DFT results

ordered Hf0.5Zr0.5O2 in Pc, W–H defect pair (W_Hf–H_i), spin-polarized, total moment 1 μB at charge state +2 and 2 μB at charge state +1, not the lowest-energy structure but a metastable one at charge state +1
functional: HISS
remark: the pair isn't bound at some charges; the host also self-traps holes; such values missed their lab check
emission width at 0 K (hole capture at charge +1): 0.57 eV

alpha-aluminium oxide in R-3c, Pt in an interstitial position, total spin moment of 0 μB in the +2 charge state and 1 μB in the +1 charge state
functional: HSE06
remark: such values missed their lab check
emission width at 0 K (electron capture at charge +2): 0.58 eV
emission width at 0 K (hole capture at charge +1): 0.60 eV

gallium(III) nitride, Cd–vacancy defect pair (Cd_Ga–Va_Ga), spin-polarized, total moment 0 μB at charge state 0 and 1 μB at charge state -1, not the lowest-energy structure but a metastable one at charge state -1
functional: DD-r²SCAN
remark: the same atoms are lower as another defect; a lower electronic state was found; such values missed their lab check
emission width at 0 K (electron capture at charge 0): 0.45 eV
emission width at 0 K (hole capture at charge -1): 0.44 eV

wurtzite AlN in P63mc, Cl on N's site, net spin 0 μB at charge 0 and 1 μB at charge -1
functional: DD-r²SCAN
remark: such values missed their lab check
emission width at 0 K (hole capture at charge -1): 0.55 eV

tetragonal strontium titanium oxide, Ti-site Au, total spin moment of 1 μB in the 0 charge state and 0 μB in the -1 charge state
functional: DD-r²SCAN
remark: one charge is never the lowest (negative U); depends on the cell's size; may include a distortion of the host itself; such values missed their lab check
emission width at 0 K (hole capture at charge -1): 0.48 eV

monoclinic HfO2 in P21/c, In on Hf's site next to interstitial H, net spin 1 μB at charge -1 and 0 μB at charge -2, in a metastable form at charge -2
functional: DD-r²SCAN
remark: one charge is never the lowest (negative U); a lower electronic state was found; the pair isn't bound at some charges; the host also self-traps holes; such values missed their lab check
emission width at 0 K (hole capture at charge -2): 0.49 eV

rutile GeO2 in P42/mnm, N on O's site, net spin 0 μB at charge +5 and 1 μB at charge +4, in a metastable form at charge +5
functional: DD-r²SCAN
remark: it has rearranged away from the named sites; the same atoms are lower as another defect; an unsure charge correction; such values missed their lab check
emission width at 0 K (electron capture at charge +5): 0.69 eV

beta-Si3N4 in P63/m, Si on N's site next to interstitial H, on the N site with 3 Si neighbours at a mean 1.73 Å, net spin 0 μB at charge +2 and 1 μB at charge +1, in a metastable form at charge +1
functional: r2SCAN
remark: one charge is never the lowest (negative U); the pair isn't bound at some charges; such values missed their lab check
emission width at 0 K (electron capture at charge +2): 0.53 eV
emission width at 0 K (hole capture at charge +1): 0.61 eV

magnesia, O-site N, total spin moment of 1 μB in the +4 charge state and 0 μB in the +3 charge state
functional: DD-r²SCAN
remark: it has rearranged away from the named sites; an unsure charge correction; such values missed their lab check
emission width at 0 K (electron capture at charge +4): 0.86 eV

4H-carborundum in P63mc, As–Cl defect pair (As_Si–Cl_C), C(h) and Si(h) sites, total moment 0 μB at q = +2 and 1 μB at q = +1, metastable geometry at q = +2
functional: DD-r²SCAN
remark: depends on the cell's size; such values missed their lab check
emission width at 0 K (hole capture at charge +1): 0.49 eV

hexagonal La2O3 in P-3m1, vanadium (V, which isn't a vacancy) on La's site, net spin 1 μB at charge +3 and 0 μB at charge +2
functional: DD-r²SCAN
remark: such values missed their lab check
emission width at 0 K (electron capture at charge +3): 0.47 eV

cubic indium sesquioxide, H–O defect pair (H_i–O_i), spin-polarized, total moment 1 μB at charge state +2 and 0 μB at charge state +1, not the lowest-energy structure but a metastable one at charge state +1
functional: HISS
remark: the pair isn't bound at some charges; such values missed their lab check
emission width at 0 K (electron capture at charge +2): 0.60 eV